At the DFT-PBEsol level, hexagonal KNaPRb (No. 186) shows an electron effective mass of 0.12 mₑ. At the DFT-HSE06 level, rhombohedral CrF6Li2Na (No. 148) (remark: doubtful) shows an electron effective mass of 7.11 mₑ. At the r2SCAN+D3(BJ) level, triclinic C6H10N4O (No. 2) (remark: doubtful) shows an electron effective mass of 3.39 mₑ. According to rVV10, C6H18N8O6S2 (P-1) (-2.4% biaxial strain in the (001) plane) has an electron effective mass of 2.35 mₑ. At the r2SCAN+D3(BJ) level, orthorhombic C10H4F2O2Se (No. 62) shows an electron effective mass of 2.59 mₑ. At the r2SCAN+rVV10 level, tetragonal C5H12O4 (No. 82) shows an electron effective mass of 0.81 mₑ. At the rVV10 level, C14H10Ga2Cl4O4 (P-1) (remark: doubtful) shows an electron effective mass of 4.89 mₑ. At the DFT-r2SCAN level, tetragonal HgLiRbSe2 (No. 119) shows an electron effective mass of 0.17 mₑ. At the DFT (LDA) level, CAuClSe (Cmcm) shows an electron effective mass of 0.96 mₑ. According to vdW-DF, Mg2Zn5O7 (Imm2) (Imm2 order with 29% unlike pairs) has an electron effective mass of 0.23 mₑ. According to MS2, orthorhombic ordered MgTe0.2Se0.8 (No. 71) (remark: doubtful) has an electron effective mass of 0.29 mₑ. According to DFT-r2SCAN, orthorhombic Al2GaN3 (No. 44) (remark: doubtful) has an electron effective mass of 0.27 mₑ. At the DFT-HSE06 level, trigonal LiNaO2Zn (No. 156) (-3.6% strain along the [0001] axis, no transverse cell relaxation) shows an electron effective mass of 0.33 mₑ. According to DFT-PBEsol, trigonal BaO9Sr2Ti3 (No. 164) (biaxial ε_∥ = +0.8%, (0001) plane) has an electron effective mass of 0.56 mₑ. According to DFT (LDA), monoclinic C5FeO5 (No. 15) has an electron effective mass of 5.04 mₑ. At the DFT-r2SCAN level, cubic perovskite potassium cadmium fluoride shows an electron effective mass of 0.47 mₑ. According to DFT-HSE06, monoclinic HgK2S4Sn (No. 5) (remark: doubtful: it relaxed to a cell whose proportions differ from the given one's by over 8%) has an electron effective mass of 0.35 mₑ. At the DFT-r2SCAN level, tetragonal Cd2Pb3S5 (No. 139) shows an electron effective mass of 0.27 mₑ. According to DFT-r2SCAN, Sr2LuFeO6 (Fm-3m) has an electron effective mass of 0.87 mₑ. According to DFT-HSE06, rhombohedral Hf2NiPtSi2 (No. 160) has an electron effective mass of 0.99 mₑ. At the WC level, monoclinic BaS4Ti (No. 15) (biaxial ε_∥ = +1%, (100) plane) shows an electron effective mass of 2.70 mₑ. According to DFT-PBEsol, cubic cesium lead tribromide (-4.5% strain along the [001] axis, no transverse cell relaxation) has an electron effective mass of 0.17 mₑ. According to PBEsol+D3, trigonal Cs3FH2 (No. 164) has an electron effective mass of 0.52 mₑ. According to DFT-PBEsol, rhombohedral Cs2O8SrTe2 (No. 166) has an electron effective mass of 0.46 mₑ. According to DFT-HSE06, triclinic AgAuCaSeSiTe3 (No. 1) has an electron effective mass of 0.46 mₑ. According to HSE06+D3(BJ), C4H20Cl6Ir2O6 (P-1) (-1.6% biaxial strain in the (001) plane) (remark: doubtful) has an electron effective mass of 3.79 mₑ. According to r2SCAN+rVV10, rhombohedral Cr2KO8RbSr (No. 160) (biaxial ε_∥ = +1.5%, (0001) plane) has an electron effective mass of 2.94 mₑ. According to r2SCAN-L, triclinic Cl5LiSn2 (No. 1) (biaxial ε_∥ = +1%, (001) plane) (remark: doubtful) has an electron effective mass of 0.71 mₑ. At the SCAN level, tetragonal FH4InNa2O4 (No. 129) shows an electron effective mass of 0.54 mₑ. According to DFT-r2SCAN, cubic perovskite BZO has an electron effective mass of 0.52 mₑ. According to SOGGA, monoclinic NaSnCl3 (sodium tin trichloride) (No. 6) has an electron effective mass of 0.79 mₑ. According to optPBE-vdW, rhombohedral Bi2MgTe4 (No. 166) has an electron effective mass of 0.13 mₑ.